Cu₄OSe (110) in #215, 6.6-Å-thick slab
functional: HSE06
electron affinity: 4.16 eV

intermetallic WMo₂ (010) in #69, 8.9-Å-thick slab
functional: PBE
work function: 4.68 eV

marcasite-type osmium diphosphide (010) in #58, 8.8-Å-thick slab
functional: AM05
ionization energy: 5.08 eV

nickel (Ni), (111) slab, thickness: approx. 10 Å
functional: LDA
density of states within about 0.2 eV of the Fermi level: 1.891 states/eV per atom
spin polarisation near the Fermi level: -80.49 %
largest spin moment on one atom: 0.660 μB